When the transition state of the gas-phase silylation WH2Cp2 + SiH4 → WH(SiH3)Cp2 + H2 (singlet path) is calculated with ωB97X-D3(BJ), the incipient H–H bond length is 1.30 Å and the Mayer BO (H-H, forming) is 0.18.
When the gas-phase oxidative addition IrH(CO)3 + H2 → IrH3(CO)3 is calculated with ωB97X-D3(BJ), the cleaved H-H bond distance in the product is 2.10 Å, the H–H Mayer bond order in the product (cleaved bond) is 0.05, the d(Ir–H) of the new bond in the product is 1.62 Å, the Mayer bond order (MBO) of the newly formed Ir–H bond in the product is 0.80 and the net atomic charge of Ir in the product from Hirshfeld population analysis is -0.02 e.
When the transition state of the gas-phase addition Nb((CH3)3CN)(N(CH3)2)3 + H2 → NbH((CH3)3CNH)(N(CH3)2)3 (singlet path) is calculated with ωB97X-D3(BJ), the H–H distance of the bond being broken is 1.14 Å, the H-H Mayer bond order (breaking bond) is 0.39, the Nb···H separation in the nascent bond is 2.04 Å, the MBO(Nb···H) for the bond being formed is 0.60, the H···N separation in the nascent bond is 1.28 Å and the MBO(H···N) for the bond being formed is 0.38.
When the gas-phase oxidative addition of H2 to MoBr4 to form MoH2Br4 is calculated with ωB97X-D3(BJ), the cleaved H-H bond distance in the product is 1.55 Å, the H–H Mayer bond order in the product (cleaved bond) is 0.03, the d(Mo–H) of the new bond in the product is 1.62 Å, the Mayer bond order (MBO) of the newly formed Mo–H bond in the product is 0.87 and the net atomic charge of Mo in the product from Hirshfeld population analysis is 0.53 e.
We ran ωB97X-D3(BJ) on the gas-phase TS for protolytic formation of Si(CH3)3(OCHO) from SiH(CH3)3 and HCOOH with release of H2 (singlet path) and found that its incipient H–H bond length is 0.93 Å and its Mayer BO (H-H, forming) is 0.52.
We ran ωB97X-D3(BJ) on the activated complex in the gas-phase addition reaction between WO2Cl2 and H2 that gives W(OH)2Cl2 (singlet path) and found that its H–H distance of the bond being broken is 1.11 Å, its H-H Mayer bond order (breaking bond) is 0.41 and its H···O separation in the nascent bond is 1.24 Å.
We ran ωB97X-D3(BJ) on the gas-phase oxidative addition of H2 to CuCl to form CuH2Cl (remark: a species has a lower, rearranged form; a species is a high-lying triplet, not what would really form) and found that its cleaved H-H bond distance in the product is 2.93 Å, its H–H Mayer bond order in the product (cleaved bond) is 0.00, its d(Cu–H) of the new bond in the product is 1.57 Å, its Mayer bond order (MBO) of the newly formed Cu–H bond in the product is 0.67 and its net atomic charge of Cu in the product from Hirshfeld population analysis is 0.44 e.
We ran ωB97X-D3(BJ) on the transition state of the gas-phase protolysis SiH2Cl2 + H2O2 → SiHCl2OOH + H2 (singlet path) and found that its incipient H–H bond length is 1.13 Å and its Mayer BO (H-H, forming) is 0.34.
We ran ωB97X-D3(BJ) on vapor-phase H2 addition to WOF4 producing WH(OH)F4 and found that its cleaved H-H bond distance in the product is 3.87 Å, its H–H Mayer bond order in the product (cleaved bond) is 0.00, its d(W–H) of the new bond in the product is 1.70 Å, its Mayer bond order (MBO) of the newly formed W–H bond in the product is 0.95, its d(H–O) of the new bond in the product is 0.97 Å and its Mayer bond order (MBO) of the newly formed H–O bond in the product is 0.93.
When vapor-phase H2 addition to RuO4 producing RuH(O)3(OH) is calculated with ωB97X-D3(BJ) (remark: a species has a lower, rearranged form), the cleaved H-H bond distance in the product is 2.76 Å, the H–H Mayer bond order in the product (cleaved bond) is 0.00, the d(Ru–H) of the new bond in the product is 1.60 Å, the Mayer bond order (MBO) of the newly formed Ru–H bond in the product is 0.78, the d(H–O) of the new bond in the product is 0.98 Å and the Mayer bond order (MBO) of the newly formed H–O bond in the product is 0.92.
We ran ωB97X-D3(BJ) on the gas-phase oxidative addition of H2 to NiCl2 to form NiH2Cl2 (remark: a species has a lower, rearranged form; a species is a high-lying quintet, not what would really form) and found that its cleaved H-H bond distance in the product is 2.84 Å, its H–H Mayer bond order in the product (cleaved bond) is 0.00, its Ni-H distance (shorter new bond in the product) is 1.75 Å, its Ni-H Mayer bond order (shorter new bond in the product) is 0.46, its Ni-H distance (longer new bond in the product) is 1.76 Å and its Ni-H Mayer bond order (longer new bond in the product) is 0.46.
When the gas-phase TS for protolytic formation of GeH3I from GeH4 and HI with release of H2 (singlet path) is calculated with ωB97X-D3(BJ), the incipient H–H bond length is 0.87 Å and the Mayer BO (H-H, forming) is 0.53.
We ran ωB97X-D3(BJ) on an intermediate species in the vapor-phase oxidative addition RhCl(PF3)2 + H2 → RhH2Cl(PF3)2 (singlet, with both the old and the new bonds) and found that its scissile H–H bond distance is 0.81 Å, its Mayer index for the H–H bond that undergoes scission is 0.74, its Rh-H distance, shorter of the reaction's new bonds is 1.82 Å, its Rh-H Mayer index, shorter of the reaction's new bonds is 0.25, its Rh–H distance for the longer bond formed in the reaction is 1.83 Å and its Mayer bond order of the longer Rh-H bond formed in the reaction is 0.25.
When the reactant complex of the gas-phase protolysis MoH2Cp2 + HI → MoHCp2I + H2 (singlet) is calculated with ωB97X-D3(BJ), the hydrogen–hydrogen distance for the bond formed by the reaction is 1.64 Å and the MBO(H–H) for the bond made in the reaction is 0.05.
When the gas-phase reaction CH3CH2OH + SiH(NH2)3 → H2 + Si(NH2)3(OCH2CH3) (second reactant: a molecular model of a hydride on nitride; surface modeled: silicon nitride) is calculated with ωB97X-D3(BJ), the H-H distance (new bond in the first product) is 0.76 Å, the H-H Mayer bond order (new bond in the first product) is 1.00, the r_Si–O (new bond in product 2) is 1.65 Å, the Mayer bond index for the Si-O bond formed in the second product is 1.14 and the partial atomic charge of silicon in the second product (Hirshfeld method) is 0.48 e.
When the gas-phase adduct of SiH2Cl2 with N2H4 preceding protonolysis to SiHCl2NHNH2 and H2 (singlet) is calculated with ωB97X-D3(BJ), the hydrogen–hydrogen distance for the bond formed by the reaction is 2.59 Å and the MBO(H–H) for the bond made in the reaction is 0.00.
When the gas-phase reaction NH3 + SiH(NH2)3 → H2 + Si(NH2)4 (second reactant: a molecular model of a hydride on nitride; surface modeled: silicon nitride) is calculated with ωB97X-D3(BJ), the H-H distance (new bond in the first product) is 0.76 Å, the H-H Mayer bond order (new bond in the first product) is 1.00, the r_Si–N (new bond in product 2) is 1.72 Å, the Mayer bond index for the Si-N bond formed in the second product is 1.18 and the partial atomic charge of silicon in the second product (Hirshfeld method) is 0.46 e.
When the transition state of the gas-phase addition VOCl3 + H2 → VH(OH)Cl3 (singlet path) is calculated with ωB97X-D3(BJ), the H–H distance of the bond being broken is 1.18 Å, the H-H Mayer bond order (breaking bond) is 0.24, the V···H separation in the nascent bond is 1.69 Å, the MBO(V···H) for the bond being formed is 0.70, the H···O separation in the nascent bond is 1.19 Å and the MBO(H···O) for the bond being formed is 0.48.
When the activated complex in the gas-phase addition reaction between MoO2Br2 and H2 that gives Mo(OH)2Br2 (singlet path) is calculated with ωB97X-D3(BJ), the H–H distance of the bond being broken is 1.08 Å, the H-H Mayer bond order (breaking bond) is 0.42, the H···O separation in the nascent bond is 1.27 Å and the MBO(H···O) for the bond being formed is 0.45.
We ran ωB97X-D3(BJ) on the activated complex in the gas-phase addition reaction between MoO2F2 and H2 that gives MoH(O)(OH)F2 (singlet path) and found that its H–H distance of the bond being broken is 1.11 Å, its H-H Mayer bond order (breaking bond) is 0.32, its Mo···H separation in the nascent bond is 1.85 Å, its MBO(Mo···H) for the bond being formed is 0.62, its H···O separation in the nascent bond is 1.21 Å and its MBO(H···O) for the bond being formed is 0.42.
We ran ωB97X-D3(BJ) on the gas-phase oxidative addition RhCp + H2 → RhH2Cp and found that its cleaved H-H bond distance in the product is 1.82 Å, its H–H Mayer bond order in the product (cleaved bond) is 0.05, its d(Rh–H) of the new bond in the product is 1.55 Å, its Mayer bond order (MBO) of the newly formed Rh–H bond in the product is 0.88 and its net atomic charge of Rh in the product from Hirshfeld population analysis is 0.25 e.
When the gas-phase oxidative addition Ir(MeCp) + H2 → IrH2(MeCp) is calculated with ωB97X-D3(BJ), the cleaved H-H bond distance in the product is 2.10 Å, the H–H Mayer bond order in the product (cleaved bond) is 0.00, the d(Ir–H) of the new bond in the product is 1.61 Å, the Mayer bond order (MBO) of the newly formed Ir–H bond in the product is 0.93 and the net atomic charge of Ir in the product from Hirshfeld population analysis is 0.06 e.
When the gas-phase reaction between Si(OCH3)4 and atomic H yielding Si(OCH2)(OCH3)3 and H2 by abstraction is calculated with ωB97X-D3(BJ), the second-product H–H separation for the newly formed bond is 0.76 Å and the H–H Mayer bond order (newly formed bond, second product) is 1.00.
We ran ωB97X-D3(BJ) on the reactant complex of the gas-phase oxidative addition Ir(acac)(CO) + H2 → IrH2(acac)(CO) (singlet; acac: acetylacetonate) and found that its scissile H–H bond distance is 0.76 Å, its Mayer index for the H–H bond that undergoes scission is 0.96, its Ir-H distance, shorter of the reaction's new bonds is 2.98 Å, its Ir-H Mayer index, shorter of the reaction's new bonds is 0.04, its Ir–H distance for the longer bond formed in the reaction is 3.68 Å and its Mayer bond order of the longer Ir-H bond formed in the reaction is 0.03.